{"formula": "dimerized Si₀.₅Ge₀.₅(100)-(2×1) with all dimer atoms singly capped by chlorine", "case": "etch step (*Si)2GeCl2 → the surface without it + GeCl2(g) (GeCl2 leaving; once the site has reacted with 1 HCl), at the Ge that starts bonded to Cl at 2.17, Cl at 2.19, Si at 2.41 and Si at 2.43 Å, whose 2.43 Å bond breaks, whose 2.41 Å bond breaks, 1.22 nm² cell", "xc": "RPBE//r²SCAN+rVV10", "remark": "not checked against measurements; includes the strain of a crowded layer; one random arrangement of the alloy", "ΔE (adsorbed products, before desorption) [eV]": 0.78}
{"formula": "the reaction Si(CH3)3(N(C(CH3)(NCH3))(CH3))* → Si(CH3)2(N(C(CH3)(NCH3))(CH3))* + CH3* on Ni(111)", "xc": "r²SCAN+rVV10//rev-vdW-DF2", "remark": "not checked against measurements", "reaction energy E_rxn, non-interacting separate adsorbates [eV]": -0.78}
{"formula": "hydroxylated anatase TiO2(001), with 4.7 terminal OH per nm²", "case": "reaction O-H* + TiCp(NMe2)3 → O-Ti(NMe2)3* + CpH (first ligand exchange), 1.28 nm² cell", "xc": "HSE06-D3(BJ)//r²SCAN+rVV10", "remark": "not checked against measurements", "reaction energy from separated reactants to separated products [eV]": -0.84, "reaction energy at the most stable site found, from separated reactants to separated products [eV]": -1.19}
{"formula": "surface dissociation step CH₃CHCH₂* + * → CH₂CHCH₂* + H* on N/Ti-terminated TiN(100)", "xc": "r²SCAN+rVV10//rev-vdW-DF2", "remark": "not checked against measurements", "reaction energy E_rxn, non-interacting separate adsorbates [eV]": 0.18}
{"formula": "transfer of CH₃ from adsorbed Hf(CH₃) to the Hf/N-terminated HfN(100) surface, leaving Hf*", "xc": "optB88-vdW//rev-vdW-DF2", "remark": "this method puts whole depositions too far uphill", "reaction energy E_rxn, non-interacting separate adsorbates [eV]": 0.58}
{"formula": "elementary step BHOC(CH₃)(CHC(CH₃)(O))(ads) → acac(ads) + BH(ads) on the Pt(111) surface", "case": "acac: acetylacetonate", "xc": "r²SCAN+rVV10//rev-vdW-DF2", "remark": "not checked against measurements", "reaction energy E_rxn, non-interacting separate adsorbates [eV]": 0.43}
{"formula": "the reaction SiN(CH3)2* + H* → HN(CH3)2* + Si* on Co/Si-terminated CoSi2(110)", "xc": "r²SCAN+rVV10//rev-vdW-DF2", "remark": "not checked against measurements", "reaction energy E_rxn, non-interacting separate adsorbates [eV]": 0.50}
{"formula": "splitting of surface-bound SiF₃ into surface-bound SiF₂ and one fluorine adatom on the molybdenum/silicon-terminated (110) face of tetragonal MoSi₂", "xc": "RPBE//rev-vdW-DF2", "remark": "not checked against measurements", "reaction energy E_rxn, non-interacting separate adsorbates [eV]": 0.69}